Simulation summary

formula & method & remark & reaction energy (each species adsorbed separately) [eV] \\
\hline
CCHCC(C)O* → CCHC* + CCO* on Ir(211) & RPBE//rev-vdW-DF2 & not checked against measurements & -0.30 \\
the reaction Al(CH3CH(CH2)CH3)Cl2* → AlCl2* + CH3CH(CH2)CH3* on Al-terminated Al3Ta(110) & RPBE//rev-vdW-DF2 & this method puts whole depositions too far uphill & 0.42 \\